Computed values

## monoclinic silicon monoarsenide, under 6 GPa pressure
r2SCAN+D3(BJ) results
longest distance from As to its first shell of neighbours: 2.369 Å
change in volume: -13.00 %

## arsenic(III) selenide (As₂Se₃) (space group C2/m), [100] axis strained uniaxially by -1.5%
r2SCAN+D3(BJ) results
longest distance from As to its first shell of neighbours: 2.826 Å
mean transverse strain: 0.118 %

## Sr3Al2As3P (space group C2), +1.2% uniaxial strain along [100]
HSE results
longest distance from As to its first shell of neighbours: 2.531 Å
mean transverse strain: -0.283 %

## B₃AlP₃As (space group Amm2)
r²SCAN results
longest distance from As to its first shell of neighbours: 2.267 Å

## In₅As₃SO₂ (space group Pmm2), [100] axis strained uniaxially by -1.6%
r²SCAN results
longest distance from As to its first shell of neighbours: 2.660 Å
mean transverse strain: 0.497 %

## BeIn2SnAs2P2 (space group C2), at 3 GPa
HSE results
longest distance from As to its first shell of neighbours: 2.264 Å
change in volume: -3.955 %

## InAl₂GaAsBi₃ (space group Pm), under 2 GPa pressure
r²SCAN results
longest distance from As to its first shell of neighbours: 2.648 Å
change in volume: -3.856 %

## B₄AlSb₃As₂ (space group Imm2), [001] axis strained uniaxially by +0.75%
r²SCAN results
longest distance from As to its first shell of neighbours: 2.198 Å
mean transverse strain: -0.167 %

## Ag₂AsS₃ (space group Imm2), (100) in-plane biaxial strain of -1.5%
GGA-PBEsol results
longest distance from As to its first shell of neighbours: 2.380 Å
strain normal to the (100) plane: 0.912 %

## Ga₃AlPAs₃ (space group Pmm2), [010] axis strained uniaxially by -1.5%
r²SCAN results
longest distance from As to its first shell of neighbours: 2.445 Å
mean transverse strain: 0.336 %

## CsZnAs (space group C2/m), under 2 GPa pressure
r²SCAN results
longest distance from As to its first shell of neighbours: 2.573 Å
change in volume: -8.312 %

## B2PAs (space group Pmc21), +1.2% biaxial strain in the (001) plane
HSE results
longest distance from As to its first shell of neighbours: 2.082 Å
strain normal to the (001) plane: -0.130 %